First-principles data

ωB97M-V without VV10//ωB97X-D3(BJ) gives gaseous Rh(allyl)2 (name: bis(allyl)rhodium) (remark: not checked against measurements) an α<sub>iso</sub> (static, electronic) of 16.4 Å3.
ωB97M-V without VV10//ωB97X-D3(BJ) gives gaseous IrCl4 (name: iridium tetrachloride) (remark: not checked against measurements) an α<sub>iso</sub> (static, electronic) of 16.8 Å3.
ωB97M-V without VV10//ωB97X-D3(BJ) gives gaseous RuH(PF3) (name: hydrido(trifluorophosphine)ruthenium) (remark: not checked against measurements) an α<sub>iso</sub> (static, electronic) of 9.00 Å3.
ωB97M-V without VV10//ωB97X-D3(BJ) gives gaseous SiMe3(OCH2CF3) (name: trimethyl(2,2,2-trifluoroethoxy)silane) (remark: not checked against measurements) an α<sub>iso</sub> (static, electronic) of 13.9 Å3.
ωB97M-V without VV10//ωB97X-D3(BJ) predicts that gaseous SnClI3 (name: chlorotriiodotin) (remark: not checked against measurements) has an α<sub>iso</sub> (static, electronic) of 23.9 Å3.
ωB97M-V without VV10//ωB97X-D3(BJ) predicts that gaseous BEtCl (name: chloro(ethyl)boron) (remark: not checked against measurements) has an α<sub>iso</sub> (static, electronic) of 8.52 Å3.
ωB97M-V without VV10//ωB97X-D3(BJ) gives gaseous BF3(SMe2) (name: (dimethyl sulfide)trifluoroboron) (remark: not checked against measurements) an α<sub>iso</sub> (static, electronic) of 9.46 Å3.
ωB97M-V without VV10//ωB97X-D3(BJ) predicts that gaseous SiH(NH2)3 (name: triaminosilane) (remark: not checked against measurements) has an α<sub>iso</sub> (static, electronic) of 8.01 Å3.
ωB97M-V without VV10//ωB97X-D3(BJ) predicts that gaseous SiH2(SH) (name: dihydrido(sulfanyl)silicon) (remark: not checked against measurements) has an α<sub>iso</sub> (static, electronic) of 8.23 Å3.
ωB97M-V without VV10//ωB97X-D3(BJ) predicts that gaseous RuCpH (name: (cyclopentadienyl)hydridoruthenium) (remark: not checked against measurements) has an α<sub>iso</sub> (static, electronic) of 12.9 Å3.
ωB97M-V without VV10//ωB97X-D3(BJ) predicts that gaseous GeCl2 (name: germanium dichloride) (remark: not checked against measurements) has an α<sub>iso</sub> (static, electronic) of 9.00 Å3.
ωB97M-V without VV10//ωB97X-D3(BJ) predicts that gaseous MoO(OMe)2 (name: dimethoxooxomolybdenum) (remark: not checked against measurements; a ground state's spin is unsure) has an α<sub>iso</sub> (static, electronic) of 12.6 Å3.
ωB97M-V without VV10//ωB97X-D3(BJ) predicts that gaseous SnH3Me (name: trihydrido(methyl)tin) (remark: not checked against measurements) has an α<sub>iso</sub> (static, electronic) of 8.34 Å3.
ωB97M-V without VV10//ωB97X-D3(BJ) gives gaseous SnBrI (name: bromoiodotin) (remark: not checked against measurements) an α<sub>iso</sub> (static, electronic) of 15.2 Å3.
ωB97M-V without VV10//ωB97X-D3(BJ) predicts that gaseous Ir(NH3) (name: ammineiridium) (remark: not checked against measurements) has an α<sub>iso</sub> (static, electronic) of 10.1 Å3.
ωB97M-V without VV10//ωB97X-D3(BJ) gives gaseous HfF2(OH)2 (name: difluorodihydroxohafnium) (remark: not checked against measurements) an α<sub>iso</sub> (static, electronic) of 6.58 Å3.
ωB97M-V without VV10//ωB97X-D3(BJ) gives gaseous CuCp2 (name: bis(cyclopentadienyl)copper) (remark: not checked against measurements) an α<sub>iso</sub> (static, electronic) of 22.1 Å3.
ωB97M-V without VV10//ωB97X-D3(BJ) predicts that gaseous GeH2(SiH3) (name: dihydrido(silyl)germanium) (remark: not checked against measurements) has an α<sub>iso</sub> (static, electronic) of 10.2 Å3.
ωB97M-V without VV10//ωB97X-D3(BJ) predicts that gaseous IrF5 (name: iridium pentafluoride) (remark: not checked against measurements) has an α<sub>iso</sub> (static, electronic) of 6.96 Å3.
ωB97M-V without VV10//ωB97X-D3(BJ) predicts that gaseous Zn(allyl)Me (name: (allyl)(methyl)zinc) (remark: not checked against measurements) has an α<sub>iso</sub> (static, electronic) of 11.8 Å3.
ωB97M-V without VV10//ωB97X-D3(BJ) predicts that gaseous Sr(OH) (name: hydroxostrontium) (remark: not checked against measurements) has an α<sub>iso</sub> (static, electronic) of 25.4 Å3.
ωB97M-V without VV10//ωB97X-D3(BJ) predicts that gaseous CuO (name: copper monoxide) (remark: not checked against measurements) has an α<sub>iso</sub> (static, electronic) of 4.35 Å3.
ωB97M-V without VV10//ωB97X-D3(BJ) predicts that gaseous Rh(O2CH) (name: (formato)rhodium) (remark: not checked against measurements) has an α<sub>iso</sub> (static, electronic) of 6.70 Å3.
ωB97M-V without VV10//ωB97X-D3(BJ) predicts that gaseous Sc(MeCp)3 (name: tris(methylcyclopentadienyl)scandium) (remark: not checked against measurements) has an α<sub>iso</sub> (static, electronic) of 33.1 Å3.